Computed values

formula & case & method & remark & Bader charge of the attacked Si [e] & Bader charge of the leaving O [e] \\
\hline
organosilicate glass (SiCOH) in porous form (methyl:Si = 2:3, cell formula Si₂₇C₁₈O₄₅H₅₄) & reaction Si-O + HCl → Si-Cl + H-O of one molecule with one Si-O bond, at one 1.62 Å bond picked as typical, with the attacked Si bonded to 3 O and 1 C, and the leaving O to 2 Si at an angle of 150° to the bond, before the molecule comes & r2SCAN+rVV10 & the glass is a bond-switching model & 3.16 & -1.64 \\